First-principles data

| Crystal | Space group | Theory | Formation energy [eV per atom] |
|---|---|---|---|
| Sr2TiGaN | P4/mmm | optPBE-vdW | -0.61 |